DFT results

barium aluminum gallium oxide (BaAl2Ga2O7) in P63/m by HSE06 -> electron effective mass 0.38 m_e
thulium silver selenide (TmAgSe2) in P-421m by r2SCAN -> density of states N(E) averaged over approximately EF ± 0.2 eV 0.590 states/eV per atom, spin polarization ratio near the Fermi energy -75.06 %, largest local spin magnetic moment μ_spin 1.701 μB
B3Ga2N3P2 in I-4m2 by HSE06 -> density of states N(E) averaged over approximately EF ± 0.2 eV 0.201 states/eV per atom
face-centered cubic Al by PBEsol+D3(BJ) -> density of states N(E) averaged over approximately EF ± 0.2 eV 0.374 states/eV per atom, average Fermi velocity 14.80 10⁵ m/s
C10H24Cu2N4O8 in P-1 by rev-vdW-DF2+U (remark: not the ground state; doubtful) -> hole effective mass (harmonic mean over directions) 3.044 m_e
nickel carbide (Ni2C) in P42/mnm by PBEsol -> E_f 0.13 eV per atom
Pb2FeMoO6 in Fm-3m, on the lattice of Ba2FeMoO6 by LAK (remark: doubtful) -> density of states N(E) averaged over approximately EF ± 0.2 eV 0.209 states/eV per atom, spin polarization ratio near the Fermi energy -100 %, largest local spin magnetic moment μ_spin 4.006 μB
TiPt2Al4 intermetallic in R-3m, (11-20) plane strained biaxially by -1.5% by r2SCAN -> density of states N(E) averaged over approximately EF ± 0.2 eV 0.439 states/eV per atom, spin polarization ratio near the Fermi energy 59.13 %, largest local spin magnetic moment μ_spin 0.727 μB, energy difference ΔE with respect to the unstrained lattice 4.563 meV/atom, average in-plane stress (σxx + σyy)/2 (tensile > 0) -3.457 GPa
C2N2O6S2 in C2/c, under 3 GPa by HSE06+D3(BJ) -> electron effective mass 3.25 m_e
FNa2S2V in C2/m by MACE-MPA-0 (machine-learned potential) -> G_VRH 30.48 GPa, VRH-averaged elastic modulus E 74.80 GPa, ν (Hill average) 0.227, longitudinal sound velocity vl (polycrystalline) 5.391 km/s, transverse wave speed cT in a polycrystalline solid 3.204 km/s, Debye temperature ΘD from the average sound velocity 412.6 K
Co2NiIr2Al5 intermetallic in P-1, P-1 ordering by r2SCAN -> D_calc 9.365 g/cc, average nearest-neighbor distance 2.481 angstrom, a-axis lattice constant 6.471 angstrom, lattice parameter b 6.523 angstrom, lattice parameter c 6.539 angstrom
K3ClBr2 in P-3m1 by r²SCAN-L -> theoretical E_gap 4.92 eV
iron nickel manganese oxide (FeNiMn2O6) in R3, using the FeNiTi2O6 cell parameters by SCAN -> magnetic moment per atom 1.20 Bohr magnetons per atom
FeCoPtNi intermetallic in Pmmm, (001) plane strained biaxially by +0.5% by EAM (force field) -> energy difference ΔE with respect to the unstrained lattice 0.215 meV/atom, average in-plane stress (σxx + σyy)/2 (tensile > 0) 0.573 GPa
Hg2S5Se2Zn5 in R3m, (0001) plane strained biaxially by +1.6% by HSE06 -> a-axis lattice constant 4.047 angstrom, lattice parameter c 68.03 angstrom, D_calc 5.401 g/cc, average nearest-neighbor distance 2.402 angstrom, shortest S–neighbor distance in the first coordination shell 2.340 angstrom, d_max from S to its first coordination shell 2.546 angstrom
Ba2SrAu in Pmmn by r2SCAN -> theoretical E_gap 0.00 eV